DFT results

Q: What does HSE06 give for Al on La's site in cubic La2O3 (space group Ia-3) (on the 24d site with 6 O neighbours at a mean 2.45 Å) (remark: the carriers may be the host's own; r2SCAN misplaces the host's 4f levels; the host's gap may be too narrow)?
A: The (0/−) charge transition level above the VBM is 4.52 eV and the (0/−) charge transition level below the CBM is 0.43 eV.

Q: What does HISS give for Va_{Al} in theta-aluminium oxide (Al site with 4 O ligands, mean bond length 1.77 Å, net spin moment 3 μB when the charge is 0 and 2 μB when it is -1) (remark: the spin is unsure; this method missed its lab check)?
A: The (0/−) charge transition level above the VBM is 1.65 eV and the (0/−) charge transition level below the CBM is 6.19 eV.